First-principles data

Calculations on the transition state of the gas-phase insertion WH2Cp2 + GeH2 → WH(GeH3)Cp2 (singlet PES) with ωB97X-D3(BJ) yield an absolute value of the imaginary frequency of 746 cm^-1 and a Hirshfeld group charge Q of the atoms originating from the first reactant of 0.31 e. Calculations on the first transition state in the aqueous cleavage of the Sc-N bond of Sc(OH)F(H2O)-NHSc(OH)2(H2O) (a cluster model of ScN) by H3PO4 (3 further explicit waters, etchant at 1 mol/L, a path on which the metal first binds the new group; at this point: Sc-O forms) with B3LYP-D4/C-PCM yield a Sc(central)–N(leaving) bond length of 2.172 Å, an absolute value of the imaginary frequency of 90 cm^-1, a forming Sc–O bond distance of 2.970 Å and a ∠(forming bond, bond to LG) of 74 °.